Simulation summary

Task: estimate the r2SCAN result for NiGe6 (nickel germanide) (space group P-3m1).
Answer: volume 20.4 Å³/atom

Task: estimate the r2SCAN result for CrGa4Ge (chromium gallium germanide) (space group C2/m).
Answer: volume 18.3 Å³/atom

Q: What does r2SCAN+rVV10 give for CoSb2Te5 (space group C2/m)?
A: The volume is 29.3 Å³/atom.

Q: What does r2SCAN give for the Mn-Fe-Co compound Mn2FeCo (space group F-43m)?
A: The volume is 12.6 Å³/atom.

Task: estimate the r2SCAN result for Pd5Ag2Si3 (palladium silver silicide) (space group Pmc21).
Answer: volume 14.8 Å³/atom

Task: estimate the r2SCAN result for YCo2Cu3 (space group P6/mmm).
Answer: volume 14.2 Å³/atom

Task: estimate the r2SCAN result for Au5BO4 (space group P2/c) (NSP calculation).
Answer: volume 14.1 Å³/atom

Task: estimate the r2SCAN result for the Mn-Cu-Al compound MnCuAl (space group Imma).
Answer: volume 13.8 Å³/atom